DFT results

| Formula | Symmetry | Case | Functional | Remark | Result |
|---|---|---|---|---|---|
| Ni₆Fe₅Si | C2/m, No. 12 | neutral nickel monovacancy (next to 7 Fe, 4 Ni and 1 Si), supercell size: 24 atoms | BEEF-vdW | - | density of states within about 0.4 eV of the Fermi level 0.820 states/eV per atom; spin polarisation near the Fermi level -41.90 %; net spin moment of the cell 30.45 μB; largest spin moment on one atom 2.560 μB |
| V3Sn5Ge | C2 | - | DFT (r2SCAN) | - | volume 18.9 Å³/atom |
| Mg9LaY2 | C2/m | - | DFT-PBEsol | - | density of states within about 0.4 eV of the Fermi level 0.903 states/eV per atom |
| triclinic W₂La₂O₉ | - | europium-on-lanthanum substitution (site 1 of 2), 1 out of 4 | hybrid DFT (HSE06) | - | calculated gap between filled and empty levels 2.326 eV; net spin moment of the cell 6 μB; largest spin moment on one atom 5.905 μB |
| Rb2In2Se3S | Pm | - | hybrid DFT (HSE06) | - | volume 28.0 Å³/atom |
| RbCO₂(010) surface | Pbam, No. 55 | d_slab = 22.6 Å | DFT (LDA) | doubtful | work function 4.11 eV |
| SnNiBa(001) surface | P2₁3, No. 198 | d_slab = 3.4 Å | optB86b-vdW | - | calculated band gap 0.00 eV |
| In₈AuPd₆ | R3̄, No. 148 | neutral antisite gold on the palladium sublattice, supercell size: 30 atoms | DFT (r2SCAN) | - | mean outward shift of the defect site's first shell of neighbours 0.040 Å; largest shift of a host atom 0.096 Å |
| Ga₄AuAgLa₂ | Amm2, No. 38 | - | DFT-PBEsol | - | longitudinal speed of sound in a polycrystal 4.073 km/s; transverse speed of sound in a polycrystal 2.277 km/s; elastic Debye temperature 276.1 K |
| MoWNbTa | Cmm2, No. 35 | neutral antisite tantalum on the tungsten sublattice, supercell size: 36 atoms | DFT (r2SCAN) | - | mean outward shift of the defect site's first shell of neighbours 0.028 Å; largest shift of a host atom 0.033 Å |
| RhKRb₂F₆(110) surface | Fm3̄m, No. 225 | d_slab = 12.6 Å | hybrid DFT (HSE06) | - | calculated band gap 4.34 eV |
| Zn₂Cd₃S₃Te₂ | Cm, No. 8 | - | Stillinger-Weber (force field) | without LO-TO splitting | highest zone-center phonon frequency 420 cm-1 |
| Ru3Co4Ge2Si2 | P3m1 | Fe substituting for Ru (7-fold site), 1 in 9 | DFT-PBEsol | - | substitution energy -0.29 eV |
| Ag₇Pd₂(101̄0) surface | P3̄1m, No. 162 | d_slab = 8.5 Å | DFT-PBEsol | - | work function 4.33 eV |
| In₃Sc₂YN₆ | Pmm2, No. 25 | cadmium-on-indium substitution (site 1 of 3), 1 out of 6 | optB88-vdW | doubtful: it includes the strain energy of another functional's geometry | substitution energy 1.48 eV |
| Hf₄O | Fdd2, No. 43 | - | MACE-MPA-0 (machine-learned potential) | - | formation energy -1.17 eV/atom |